Simulation summary

amorphous indium gallium zinc oxide with an atomic ratio of In:Ga:Zn = 1:3:2, Ga atom (bonded to 4 O; 2.66 Å from the defect) at interstitial H (charge -1; as H on metal; nearest metals Ga at 1.6 Å, Zn at 2.3 Å, Zn at 2.4 Å, Ga at 2.7 Å and Zn at 3.1 Å) by r²SCAN (remark: such values missed their lab check; a learned potential made the glass; usually not the lowest form at this charge) → ⁷¹Ga quadrupolar coupling constant C_Q 17.9 MHz, asymmetry parameter η of the electric field gradient tensor 0.46
α-Al2O3, W on the Al site (W_{Al}), net spin 1 μB at charge -2 and 0 μB at charge -3 by HISS (remark: one charge is never the lowest (negative U); a lower state was found) → configuration coordinate displacement ΔQ for the -2/-3 transition 4.77 amu^½ Å, largest single-atom relaxation between charge states -2 and -3 0.64 Å
[Pb(C2H7O7P2)(H2O)4]⁺(aq), distorted pentagonal pyramidal, singlet, ligand bound by 2 phosphoryl O, protonated at alcohol O and phosphoryl O ×3; ligand, in any protonation state: 1-hydroxyethane-1,1-diphosphonate by B3LYP-D4/C-PCM with no outer waters → r_min(Pb–O_phosphoryl) 2.380 Å, longest bond length from Pb to the ligand's phosphoryl O 2.648 Å, shortest Pb–Ow bond distance 2.660 Å, Pb–H2O bond length (max) 2.774 Å
β-Si3N4(0001) with 6.0 NH2 and 6.0 NH per nm², reaction N-Ta(NtBu)(NEt2)2* + NH3 + NH3 → N-Ta(NtBu)(NH2)(NEt2)* + HNEt2 + NH3 (co-reactant's ligand exchange; following N-H* + Ta(NtBu)(NEt2)3 → N-Ta(NtBu)(NEt2)2* + HNEt2; the grafted Ta is bonded to one NH of the surface), 1.50 nm² cell by transition-state theory on HSE06-D3(BJ)//r2SCAN+rVV10 (remark: r2SCAN+rVV10 missed its lab check on barriers) → base-10 logarithm of the forward reaction rate constant (s⁻¹) from the adsorbed complex at 100 °C -6.1, base-10 logarithm of the forward reaction rate constant (s⁻¹) from the adsorbed complex at 200 °C -2.8, base-10 logarithm of the forward reaction rate constant (s⁻¹) from the adsorbed complex at 300 °C -0.7, base-10 logarithm of the forward reaction rate constant (s⁻¹) from the adsorbed complex at 400 °C 0.8
rutile O2Ti, Re on the Ti site (Re_{Ti}) by r2SCAN with HSE06 band edges (remark: such peaks were too low in GaN) → peak photon energy emitted if hole capture by the +2 charge state is radiative 1.07 eV
pristine (001) facet of C54-type TiSi2, Cl atom (bonded to W) of intact adsorbed WCl5, coverage 0.64 per nm² by r2SCAN ΔSCF on r2SCAN+rVV10 geometries (remark: its lab check passed, but had no case like this; the thin slab distorts; the surface is metastable, as it has a lower form; at best metastable, as a reacted form is lower; a charge-transfer final state, so the main line may lie higher) → Cl 2p3/2 core-level binding energy relative to EF (calibrated against one experimental peak) 197.35 eV
N_O centre near the interface of Al2O3-capped GaN(0001), 1.8 Å into the amorphous Al2O3 from interface 2, the N face, (000-1), of GaN against Al2O3, at a site bonded to 3 Al by HISS (remark: one site in one model; a metastable level in HSE06; the same calculation in HSE06 missed its lab check) → thermodynamic charge-state transition energy (+1/0) from the valence band top of GaN 0.83 eV
a-Al2O3 on a-In3GaZn2O8, Ga atom (bonded to 4 O at 1.81 to 1.91 Å; 3.0 Å from the defect's centre; 2.1 Å into the amorphous In3GaZn2O8 from the interface) at an O vacancy (charge +2; 0.6 Å into the amorphous In3GaZn2O8 from the interface) in a stack by HSE06 ΔSCF (remark: atoms' shifts narrowly missed their lab check; one small model of the interface; includes a wider rearrangement of the stack; atoms move off their sites) → ΔBE (Ga 2p, same atom, with defect minus without) 0.09 eV
amorphous indium gallium zinc oxide with an atomic ratio of In:Ga:Zn = 1:3:6, Zn atom (neighbours O at 1.90, 1.91, 1.92 and 2.33 Å; nearest metal Zn at 2.76 Å; 2.14 Å from the defect) at an O vacancy (charge +2; the missing O was bonded to 1 Ga and 3 Zn; nearest metals Zn at 2.0 Å, Zn at 2.1 Å, Zn at 2.1 Å, Ga at 2.5 Å and Zn at 3.2 Å) by r²SCAN (remark: such values missed their lab check; a learned potential made the glass) → ⁶⁷Zn quadrupolar coupling constant C_Q 36.9 MHz, asymmetry parameter η of the electric field gradient tensor 0.21
amorphous In-Ga mixed oxide with a molar In-to-Ga ratio of 1:5, O atom (bonded to 1 In and 2 Ga; to 2 In and 2 Ga without the defect; 2.55 Å from the defect) at interstitial H (charge -1; as a hydroxyl; nearest metals In at 2.5 Å, Ga at 2.6 Å, Ga at 2.6 Å, In at 3.0 Å and Ga at 3.2 Å) by HSE06 on r2SCAN geometries (remark: such values missed their lab check; a learned potential made the glass; metals trap two of the electrons, and in HSE06 such forms are almost never as stable as charge +1) → electric quadrupole coupling constant C_Q of the O-17 nucleus 4.19 MHz
reaction Ni(EtCp)2* → Ni(cyclo[C(CHCH3)CHCHCHCH])(EtCp)* + H* on Ni/Si-terminated NiSi(111) precovered with 3.9 I per nm², 1.54 nm² cell by harmonic transition-state theory on RPBE//rev-vdW-DF2 (remark: the layer rearranges into a higher form than its reference, and a lower one may exist; any barrier to entering the layer is left out; may be too fast, as any rise to the separated fragments isn't counted) → log10 of the unblocked reaction probability per gas-surface encounter at 300 °C (no blocking by the layer) -17.7
TMIn adsorbed on the clean Cu(110) surface, coverage 0.93 per nm², reacted: split into InCH3 (on Cu) and 2 × CH3 (on Cu), 2 In-C bonds opened by r2SCAN+rVV10 (remark: this method missed its lab check) → ΔE_ads, reactive, from the gas phase (exothermic < 0) -2.93 eV
Si(100)-(2×1), with one H on each dimer atom, band of the symmetric B-Cl stretch of Cl bonded to B (mixed with the Si-B stretch of B bonded to two Cl and Si; the higher in wavenumber of 2 such; one mode per cell) at the reacting site after the step Si-H* + BCl3 → Si-BCl2* + HCl, 1.2 nm² cell by r2SCAN+rVV10 (remark: the product may have lower forms) → ⟨d⟩ of the stretching bonds 1.750 Å, longitudinal interatomic force constant (Cartesian IFC) of the bond 17.0 eV/Å², fraction of the band's vibrational character from the assigned motion 46 %
fluorinated monoclinic HfO2(001) surface with 7.6 bridging F atoms per nm², F atom (bonded to C; one of 3 alike) of intact adsorbed CF4, coverage 0.95 per nm² by HSE06 ΔSCF on r2SCAN+rVV10 geometries (remark: its lab check passed, but had no case like this; one of several forms of this termination; the surface is metastable, as it has a lower form) → F 1s binding energy (referenced to the vacuum level of the adsorbate-free surface, calibrated to one measured line) 695.17 eV
a-CaMgSi2O6, one H2O molecule by transition-state theory on r2SCAN on r2SCAN+rVV10 geometries (remark: not checked against measurements; a learned potential made the glass; for the intact gas, which may also react with the glass; uncertain by an order of magnitude or more; a real film may be far more permeable; in some cells the gas reacts beyond the saddle, or a lower path may be missing, or one of the path's saddles is unconfirmed, so the barrier may be too low) → lg P at 200 °C (permeability P in mol/(m·s·Pa), dilute permeant, median over 5 cells) -22.7, lg P at 400 °C (permeability P in mol/(m·s·Pa), dilute permeant, median over 5 cells) -20.8, lg P at 900 °C (permeability P in mol/(m·s·Pa), dilute permeant, median over 5 cells) -18.7
zinc blende SeZn in F-43m, P on the Se site (P_{Se}), net spin 0 μB at charge +1 and 1 μB at charge 0 by r²SCAN (remark: one vibration describes it poorly; one charge would lose its carrier to a band; from an extrapolated curve; such barriers missed their lab check, and real ones can be far lower) → classical hole capture barrier at charge 0 from the configuration coordinate diagram 0.83 eV
a-ZnSnO3, reaction Sn-O + NH3 → Sn-NH2 + H-O of one molecule with one Sn-O bond, lowest found in a search over such bonds by r2SCAN on r2SCAN+rVV10 geometries (remark: barely checked against measurements; a learned potential made the glass; probably about 0.2 eV too low, to judge by coupled cluster on molecules; the search is unsure in glasses with a metal; the attacked bond doesn't fully break; includes a lasting rearrangement of the glass; a higher saddle may lie on the way) → ΔE‡ (relative to the separated gas molecule and glass) 1.36 eV
monoclinic Ga2O3, Hf on the Ga site next to a native O interstitial (Hf_{Ga}–O_{i}), charge 0, spin 1/2, on the Ga site with 6 O at a mean 2.00 Å, about C1 symmetry, nucleus: O with 2 Ga at 1.86 to 1.92 Å, 1 Hf at 2.05 Å and 1 O at 2.05 Å, 2.05 Å from the atom with the most spin by PBEsol on HSE06 geometries (remark: this charge is never the stable one) → isotropic hyperfine parameter a for ¹⁷O -35.5 MHz, ¹⁷O dipolar hyperfine coupling T (A∥ = a_iso + 2T) -46.6 MHz, CQ(¹⁷O) -2.46 MHz, net unpaired spin inside the atomic Voronoi polyhedron 0.271 electrons
bare hexagonal La2O3(0001), C atom (in C4F3; bonded to C and F, and to O of the surface; C-C 1.34 Å, C-F 1.36 Å, C-surface O 1.26 Å) of reacted hexafluorobutadiene (split into 3 × F (on La) and C4F3 (on La and O)), coverage 0.83 per nm² by r2SCAN on r2SCAN+rVV10 geometries (remark: other products may be lower) → atoms-in-molecules (AIM) charge on C in the ground state 1.36 e
CH2N(CH)CH2CH2N on Co/Si-terminated CoSi2(110) by rev-vdW-DF2 → nearest surface Si distance from adsorbate C 1.90 Å, nearest surface Co distance from adsorbate C 1.97 Å, nearest surface Co distance from adsorbate N 2.04 Å, nearest surface Si distance from adsorbate N 1.76 Å, longest intra-adsorbate C-N bond length 1.48 Å, carbon–carbon bond length in the adsorbate 1.55 Å
rutile GeO2, As on the Ge site next to N on the O site (As_{Ge}–N_{O}), in its lowest form at each charge by r²SCAN (remark: not checked against measurements) → relaxation volume at charge +1, Fermi level at the top of the valence band 1.2 Å³, relaxation volume of the defect with charge +1, electron chemical potential at the CBM 9.5 Å³
the aqueous cleavage of the Si-H bond of Si(OH)3-H by HF with H3O⁺, 3 further explicit waters, etchant at 1 mol/L, its parts already together, associative path by ωB97M-V/SMD//B3LYP-D4 (remark: this method missed its lab check) → ΔG‡ at 25 °C (maximum rise in G from the reactants or any prior minimum) 72.9 kJ/mol, log10(k_Eyring/s⁻¹) per bond at 25 °C with 1 mol/L pre-associated etchant 0.0
AlCl3* on Al-terminated θ-CuAl2(001) with 6.8 I* per nm² already present, 1.46 nm² cell by RPBE//rev-vdW-DF2 (remark: the same calculation in rev-vdW-DF2 missed its lab check on clean surfaces; the surface itself rearranges; it binds differently on the clean surface) → change in E_ads with respect to the pristine surface (positive = less strongly bound) 1.08 eV
pristine (110) facet of Ta, ordered monolayer of the phosphonic acid C18H39O3P (R-PO(OH)2 → RPO3* + H2, R = octadecyl), 5.21 molecules per nm², 2 per cell by optB88-vdW on rev-vdW-DF2 geometries (remark: not checked against measurements; noisy by about 0.05 eV) → substrate workfunction (WF) before SAM deposition 4.99 eV